alpha-quartz GeO₂ (P3₁21), Hᵢ–v(Ge), charge 0, C1 symmetry, local vibrational mode: the 3rd highest of 4, in a phonon gap / r²SCAN (remark: may lie within the host's longitudinal optical band) / mode kinetic energy fraction on the defect O: 0.59 / fraction of the mode's kinetic energy on one O atom 1.47 Å from the defect O atom: 0.16 / fraction of the mode's kinetic energy on a Ge atom 1.83 Å from the defect's O atom: 0.11 / polar angle θ of the displacement relative to c (defect O): 62 deg
cubic Y₂O₃, v(Y)–N(O), charge +2, C1 symmetry, local vibrational mode: the 2nd highest of 3, an asymmetric O-N-O stretch / r²SCAN / mode kinetic energy fraction on the defect N: 0.63 / mode kinetic energy fraction on O at 1.27 Å from the defect's N: 0.25 / mode kinetic energy fraction on O at 1.26 Å from the defect's N: 0.11 / angular deviation from ⟨110⟩ of the motion of the nitrogen atom in the defect: 6 deg
2H-WSe₂, Hᵢ–Ta(W), 2H polytype, at the measured lattice, charge 0, C2v symmetry, local vibrational mode: the highest of 3 / r²SCAN / mode kinetic energy fraction on the defect H: 1 / polar angle θ of the displacement relative to c (defect H): 90 deg
hexagonal La2O3 (P-3m1), Si on La's site next to Sr on La's site, charge 0, C1 but nearly Cs symmetry, local vibrational mode: the highest of 4, mainly a stretch of O-Si / r²SCAN / mode kinetic energy fraction on the defect Si: 0.47 / kinetic energy distribution (KED) fraction for the more strongly contributing of 2 O atoms located 1.65 Å from the defect Si: 0.39 / mode kinetic energy fraction on O at 1.65 Å from the defect Si atom (lower value of 2 such neighbors): 0.08 / mode kinetic energy fraction on O at 1.66 Å from the defect's Si: 0.04 / polar angle θ of the displacement relative to c (defect Si): 83 deg
zinc-blende GaP (F-43m), Mg on Ga's site next to interstitial H, charge 0, Cs symmetry, local vibrational mode: the 5th highest of 6, a bend or wag of H across its bond to P / r²SCAN (remark: the cell may be too small; may lie within the host's longitudinal optical band) / mode kinetic energy fraction on the defect H: 0.41 / fraction of the mode's kinetic energy on a P atom 1.41 Å from the defect's H atom: 0.21 / higher of the kinetic energy distribution (KED) fractions for the 2 phosphorus atoms 2.39 Å from the defect's magnesium: 0.04 / mode KE fraction on one P at 2.39 Å from defect Mg (lower of 2 values): 0.04 / angular deviation from ⟨110⟩ of the motion of the hydrogen atom in the defect: 0 deg
CuAu-I ordered InGaAs₂ (P4̄m2), v(Ga)–Si(In), In and Ga in alternate (001) planes (the real alloy is mostly random), charge -2, C1 symmetry, local vibrational mode: the 2nd highest of 3 / r²SCAN / mode kinetic energy fraction on the defect Si: 0.82 / mode kinetic energy fraction on As at 2.44 Å from the defect's Si: 0.07 / mode kinetic energy fraction on As at 2.42 Å from the defect's Si: 0.06 / polar angle θ of the displacement relative to c (defect Si): 72 deg
wurtzite GaN, Zn(Ga)–S(N), charge 0, Cs symmetry, local vibrational mode: the highest of 3, mainly a stretch of Ga-S, in a phonon gap / r²SCAN / mode kinetic energy fraction on the defect S: 0.76 / fraction of the mode's kinetic energy on a Ga atom 2.23 Å from the defect's S atom: 0.15 / fraction of the mode's kinetic energy on a Ga atom 2.24 Å from the defect's S atom: 0.04 / polar angle θ of the displacement relative to c (defect S): 55 deg
cubic Sc₂O₃, Hᵢ defect, charge -1, C3 symmetry, local vibrational mode: the highest of 2, 2-fold degenerate / r²SCAN / mode kinetic energy fraction on the defect H: 0.97
beta-Ga₂O₃ (C2/m), Si(Ga)–Al(Ga), charge +1, at a 6-fold site of Ga and a 4-fold site of Ga, Cs symmetry, local vibrational mode: the highest of 4, mainly a stretch of O-Si / r²SCAN / mode kinetic energy fraction on O at 1.65 Å from the defect's Si: 0.43 / mode kinetic energy fraction on the defect Si: 0.36 / mode kinetic energy fraction on O at 1.66 Å from the defect's Si: 0.08
ZB InP, Pᵢ defect, charge 0, Cs symmetry, local vibrational mode: the 2nd highest of 3 found about its light atoms, in a phonon gap / r²SCAN / fractional contribution to the mode kinetic energy from one P neighbor 2.13 Å from the defect's P: 0.46 / mode kinetic energy fraction on the defect P: 0.27 / fraction of the mode's kinetic energy on a nearby In atom: 0.08 / mode kinetic energy fraction on In at 2.44 Å from the defect's P: 0.06 / angular deviation from ⟨100⟩ of the motion of the phosphorus atom in the defect: 25 deg
wurtzite AlN (P63mc), B on Al's site next to Si on Al's site, charge 0, C1 symmetry, local vibrational mode: the 3rd highest of 3, mostly of atoms other than the defect's B and Si, in a phonon gap / r²SCAN / KE(N)/KE(mode) for N at 1.60 Å from defect B (maximum over 3 such atoms): 0.36 / fractional contribution to the mode's kinetic energy from the 2nd largest contributor of 3 nitrogen atoms 1.60 Å from the defect's boron: 0.15 / mode kinetic energy fraction on the defect B: 0.10 / modal KE fraction (nearby Al, higher value of 2): 0.09 / fractional contribution of a nearby aluminum atom to the kinetic energy of the mode (lesser of 2 such contributions): 0.03 / fractional contribution to the mode's kinetic energy from the 3rd largest contributor of 3 nitrogen atoms 1.60 Å from the defect's boron: 0.03
zinc-blende AlAs (F-43m), C on As's site next to a vacancy of As, charge 0, Cs symmetry, local vibrational mode: the 6th highest of 11 found about its light atoms, mostly of atoms other than the defect's C, in a phonon gap / r²SCAN (remark: the defect has a further local mode, which wasn't calculated) / fraction of the mode's kinetic energy on a nearby Al atom: 0.33 / KE(Al)/KE(mode) for Al at 2.04 Å from defect C (maximum over 3 such atoms): 0.17 / fractional contribution to the mode's kinetic energy from the 2nd largest contributor of 3 aluminum atoms 2.04 Å from the defect's carbon: 0.12 / fractional contribution to the mode's kinetic energy from the 3rd largest contributor of 3 aluminum atoms 2.04 Å from the defect's carbon: 0.03
zinc-blende GaAs (F4̄3m), Si(Ga)–O(As), charge +2, Cs symmetry, local vibrational mode: the 3rd highest of 4 / r²SCAN / mode kinetic energy fraction on the defect Si: 0.46 / mode kinetic energy fraction on the defect O: 0.42 / fraction of the mode's kinetic energy on a Ga atom 1.98 Å from the defect's O atom: 0.05 / mode kinetic energy fraction on As at 2.40 Å from the defect's Si: 0.03 / angular deviation from ⟨100⟩ of the motion of the silicon atom in the defect: 10 deg
orthorhombic hafnium oxide (HfO₂) (Pca2₁), Oᵢ–Hᵢ, charge -1, at a 3-fold site of O, C1 symmetry, local vibrational mode: the highest of 3, mainly a stretch of O-H / r²SCAN / mode kinetic energy fraction on the defect H: 0.94 / mode kinetic energy fraction on the defect O: 0.06
rhombohedral LaAlO₃, Hᵢ–Mg(Al), charge -2, C1 symmetry, local vibrational mode: the 2nd highest of 3 / r²SCAN (remark: may depend on the cell's size and k-points) / mode kinetic energy fraction on the defect H: 0.94 / kinetic energy distribution (KED) fraction for the more strongly contributing of 2 O atoms located 2.04 Å from the defect H: 0.03 / mode kinetic energy fraction on O at 2.04 Å from the defect H atom (lower value of 2 such neighbors): 0.02 / polar angle θ of the displacement relative to c (defect H): 87 deg
4H-SiC (P63mc), Al on Si's site next to interstitial O, 4H polytype, charge 0, Cs symmetry, local vibrational mode: the highest of 2, mainly a stretch of C-O / r²SCAN / fraction of the mode's kinetic energy on a C atom 1.38 Å from the defect's O atom: 0.54 / mode kinetic energy fraction on the defect O: 0.43 / polar angle θ of the displacement relative to c (defect O): 34 deg